Computed values

1. Ni(Me-amd)2 adsorbed on Al/Ni-terminated NiAl(110) precovered with 5.5 C2H5 per nm², 1.64 nm² cell, Me-amd: N,N'-dimethylacetamidinate: r2SCAN+rVV10//rev-vdW-DF2 (remark: a rough estimate, and no saddle) energy to press the molecule through the layer, relative to the gas 0.41 eV